Simulation summary

orthorhombic Ca₃Al₂Si₂ in Immm, orthorhombic, (010) surface plane, film thickness 6.7 Å | LDA | calculated electronic band gap 0.00 eV
MgCd2Zn3Se6 in Cm, neutral Zn-on-Cd antisite (site 1 of 2), 36-atom cell | PBEsol | calculated largest energy gap near the Fermi level 1.061 eV | calculated E_gap (HOMO-LUMO) 1.061 eV